According to HSE06, Cd5PRu6 (Immm) (P = 10 GPa) has a computed band gap of 0.00 eV.